Task: estimate the DFT-r2SCAN result for Al2O3: α-Al2O3 with 1 O and 1 H added, in charge state −1, structure cdbc1c.
Answer: ΔE vs. initial structure -1.47 eV

Task: estimate the DFT-r2SCAN result for Si: silicon with 3 As added and 2 Si removed, in charge state +2, structure 1c9b72.
Answer: ΔE vs. initial structure -0.90 eV

Task: estimate the PBEsol result for SiC: 4H-SiC with 1 C, 2 N and 1 P added, and 3 Si removed, structure 1312c9.
Answer: ΔE vs. initial structure -12.68 eV

Q: What does DFT-r2SCAN give for SiO2: α-quartz with 3 C and 1 H added, and 3 Si removed, in charge state +1, structure e89254?
A: The ΔE vs. initial structure is -0.38 eV.

Q: What does PBEsol give for AlN: AlN with 2 O added and 3 N removed, in charge state +2, structure 62e3cc?
A: The ΔE vs. initial structure is -1.20 eV.

Q: What does DFT-r2SCAN give for the (111) face of copper after addition of 1 chlorine, 2 copper and 1 sulfur atoms (structure no. 571012)?
A: The ΔE vs. initial structure is -0.69 eV.

Q: What does PBEsol give for GaN: GaN with 2 Mg, 1 O and 2 H added, and 2 Ga and 1 N removed, in charge state −1, structure 742b0e?
A: The ΔE vs. initial structure is -1.94 eV.

Q: What does PBEsol give for WS2: monolayer WS2 with 3 W removed, structure 52d717?
A: The ΔE vs. initial structure is 1.83 eV.